First-principles data

PBE0-D3(BJ)//ωB97X-D3(BJ) gives gaseous MoCpMe2⁻ (triplet, anion of: (cyclopentadienyl)dimethylmolybdenum) (remark: a ground state's spin is unsure) a ΔE_elec (quintet − triplet) of 0.00 eV.
HSE06 gives substitutional defect Zr_W in an unsupported 2H-WTe2 sheet one monolayer thick (remark: such sites, shapes and spins missed their lab check) a q_Bader(Zr), charge state -1 of 1.59 e, a total spin magnetization for charge state -2 of 0.0 μ_B, a d(Zr–Te) to the nearest neighbour at q = -2 of 2.83 Å and a q_Bader(Zr), charge state -2 of 1.57 e.
RPBE//rev-vdW-DF2 gives Si-terminated CoSi2(111) with an adlayer of CH3O (1.12 nm² cell) (remark: not checked against measurements; the surface itself rearranges; at best metastable in rev-vdW-DF2; may be far too high, as forms that rebuild the surface were set aside) an integral formation energy per adsorbate at 13.5 nm⁻² coverage, vs. CH4(g), H2O(g) and H2(g) of 2.22 eV.
r²SCAN+rVV10 gives the reaction O-H* + SiH(NMe2)3 → O-Si(NMe2)3* + H2 (SiH(NMe2)3 = tris(dimethylamino)silane) on SiOCH model surface of methylated a-SiO2 (2.8 Si-CH3/nm², 1.4 OH/nm²) (1.45 nm² cell) (remark: one patch of a glass that a learned potential made; the slab may have a lower form) a H-H separation at the saddle point (bond formed in the reaction) of 0.89 Å, a d_TS(Si–O) of the bond formed in the reaction of 2.13 Å, an O–H separation at the saddle point for the bond that breaks of 1.36 Å, a Si–H separation at the saddle point for the bond that breaks of 1.77 Å and a TS imaginary frequency (lower bound) of 773 cm-1.
r2SCAN gives an O atom (bonded to 4 Zn; 3.53 Å from the defect) at interstitial H (charge -1; as a hydroxyl; nearest metals Zn at 2.4 Å, Zn at 2.5 Å, In at 2.6 Å, Zn at 2.7 Å and In at 2.9 Å) in amorphous indium-zinc oxide (1:5 In:Zn) (remark: such values missed their lab check; a learned potential made the glass; it may ionize in a larger cell; metals trap two of the electrons, and in HSE06 such forms are almost never as stable as charge +1) a ¹⁷O quadrupole coupling constant (C_Q) of -0.93 MHz and a quadrupolar asymmetry parameter η_Q of 0.58.
ωB97X-D3(BJ) gives gaseous GaCl(OEt)⁺ (singlet, cation of: chloro(ethoxo)gallium) a Ga partial atomic charge (Hirshfeld) of 0.89 e, a Cl partial atomic charge (Hirshfeld) of 0.03 e and a Hirshfeld charge of the OEt ligand of 0.08 e.
PBEsol + Boltzmann transport with a constant relaxation time gives spinel NiCo2S4 (r2SCAN structure) (remark: the same calculation in r2SCAN missed its lab check on Hall coefficients for a constant mean free path) an ordinary R_H at 295 K (low-field limit, negative if electron-like) of -0.977 ×10⁻¹⁰ m³/C.
r²SCAN molecular dynamics gives one impact of a neutral 14.3 eV Xe atom on bare Pt(111) (incident at 45° from the normal, on a line that passes 1.59 Å from Pt at the top and 1.69 Å from Pt at the top, slab at 0 K, depths below the host's highest atom, negative above it) (remark: one trajectory, not a mean) a kinetic energy of the substrate at t = 303.9 fs of 2.42 eV.
HSE06 on r²SCAN+rVV10 geometries predicts that α-PbO2-type TiO2 with 1 Be for Ti and 1 O vacancy in 12 formula units (lowest arrangement found, stress-free, space group P1) (remark: not checked against measurements; the α-PbO2-type cell's phonons weren't tested) has a calculated bandgap energy of 4.3 eV.
ωB97M(2) with measured sublimation enthalpies and rev-vdW-DF2's formation energy of the solid gives the reaction RhCp(CO)2(g) + 17/14 Al(CH3)3(g) + 1/2 H2(g) → RhAl(s) + 3/14 Al(CH3)2Cp(g) + CpH(g) + 2 CO(g) + 15/7 CH4(g) (remark: the same calculation in ωB97M-V missed its lab check) a change in enthalpy on reaction, ΔH, at 298 K of -1.85 eV.
rev-vdW-DF2//r²SCAN+rVV10 predicts that the reaction Si2H6(g) + Cl* → SiH3* + SiH3Cl(g) (exchange with a surface group; the two bonds swap partners) at a surface Ge atom next to Si on Cl-covered Si(001)-2×1 (2.36 nm² cell) (remark: not checked against measurements) has an E_a (relative to the adsorbed state) of 2.02 eV, an energy of the transition state above the separated reactants of 1.80 eV and a reverse barrier height with respect to the products in their adsorbed state of 2.28 eV.
transition-state theory on r²SCAN+rVV10 predicts that the reaction Mo(cht)(CO)3 → Mo(cht)(CO)2* + CO (Mo(cht)(CO)3 = tricarbonyl(cycloheptatriene)molybdenum) at a full inhibitor layer of ethanol (bound by EtOH + OH* → C2H5O* + H2O; 5.4 per nm²), less one molecule per cell, on amorphous Al2O3 surface bearing 7.2 OH groups per nm² (1.11 nm² cell, gas at 10 Pa) (remark: not checked against measurements; from a constrained structure, not a true saddle; one patch of a glass that a learned potential made; the slab has a lower form; with estimated vibrations) has a lg(A/s⁻¹) for the forward reaction of the adsorbed reactant, T = 250 °C of 13.1 and a base-10 logarithm of the unimolecular rate constant from the adsorbed state in s⁻¹ at 250 °C of -19.2.
LAK on r²SCAN geometries predicts that an In atom (neighbours O at 2.11, 2.14, 2.14, 2.16 and 2.43 Å; H at 1.89 Å; nearest metal In at 3.23 Å; 1.89 Å from the defect) at interstitial H (charge -1; as H on metal; nearest metals In at 1.9 Å, In at 1.9 Å, In at 2.6 Å, In at 2.6 Å and In at 3.8 Å) in amorphous In2O3 (remark: such values missed their lab check, which had only other elements; a learned potential made the glass; usually not the lowest form at this charge) has a ¹¹⁵In quadrupolar coupling constant C_Q of 201 MHz and a quadrupolar asymmetry parameter η_Q of 0.49.
r²SCAN+rVV10 gives Ga_B in free-standing monolayer h-BN (remark: depends on the cell's size; not checked against measurements) a neutral-defect formation energy with μ_Ga from solid Ga and μ_B from α-B of 4.28 eV.
a collision-limit estimate on PBE0-D3(BJ) gives the gas-phase reaction Al(NiPr2)3 → Al(NiPr2)2 + NiPr2 (remark: not checked against measurements) a log10 of an upper bound on the high-pressure rate constant in s⁻¹ at 200 °C of -15.8, a log10 of an upper bound on the high-pressure rate constant in s⁻¹ at 300 °C of -9.3 and a log10 of an upper bound on the high-pressure rate constant in s⁻¹ at 400 °C of -4.7.
ωB97M-V//ωB97X-D3(BJ) predicts that the cleavage of gaseous (CuH)2 into the monomer anion CuH⁻ and a neutral CuH monomer upon electron capture (remark: not checked against measurements) has a thermodynamic threshold energy at 0 K of 0.88 eV.